Cs2InGaTe4 (Cc, no. 9); r²SCAN+rVV10; cell volume per atom 40.9 Å³/atom